Calculated properties

Within PBEsol+DMFT, a (001) film of LaPd4Sn6 (about 10 Å thick (on the ordered crystal's own axes)) is found to have a largest lasting moment of a d shell in the paramagnet of 0.000 μB, a largest instantaneous moment of a d shell of 0.684 μB and a mass enhancement of the quasiparticles of 1.004.
Pd2Te3 in R-3, no. 148 was studied in DFT-PBEsol, where its formation energy equals -0.35 eV/atom.
A substitutional gold impurity at the palladium site in a sheet of PdGeS3 (substitution level 1/4) was studied in DFT-HSE06 (remark: doubtful), where its calculated widest gap near the Fermi level equals 0.738 eV, its net spin moment of the cell equals 0.000 μB and its largest spin moment on one atom equals 0.000 μB.
KGdPdO3 in C2/m was studied in DFT-r2SCAN, where its net magnetic moment equals 1.17 μB/atom.
The (100) surface of HgZn2Te3 in I-4m2 (8.8 Å film) was studied in DFT-HSE06, where its electron affinity equals 3.55 eV.
Within DFT-r2SCAN, neutral antisite lithium on the silicon sublattice in LiScNiSi in F-43m, no. 216 (simulation box of 32 atoms) is found to have a net spin moment of the cell of 1.074 μB and a largest spin moment on one atom of 0.098 μB.
Within DFT-r2SCAN, a neutral carbon interstitial in Ti3MoSi4 in Pmmm, no. 47 (simulation box of 32 atoms) is found to have a largest shift of a host atom of 0.679 Å.
A neutral oxygen-site vacancy in TiMn2O6 in P-31m, no. 162 (pure-element reservoirs, 27-atom supercell) was studied in DFT-HSE06 (remark: not the ground state; doubtful: it includes the strain energy of another functional's geometry), where its formation energy equals 1.89 eV.